r2SCAN + T-matrix and Boltzmann transport gives a Mg-for-Sn substitution (Mg_Sn) in tetragonal rutile SnO₂ (charge -2, no free-carrier scattering, 1e20 defects/cm³) (remark: this method missed its lab check on dopants that give free carriers; the defect's scattering is probably a little low) a mean phonon-defect scattering rate at 1.5 THz (force-constant perturbation only) of 0.44 ns⁻¹, a mean phonon-defect scattering rate at 2 THz (force-constant perturbation only) of 1.6 ns⁻¹, a mean phonon-defect scattering rate at 3 THz (force-constant perturbation only) of 22 ns⁻¹, a mean phonon-defect scattering rate at 4 THz (force-constant perturbation only) of 53 ns⁻¹, a mean phonon-defect scattering rate at 6 THz (force-constant perturbation only) of 74 ns⁻¹ and a mean phonon-defect scattering rate at 8 THz (force-constant perturbation only) of 75 ns⁻¹.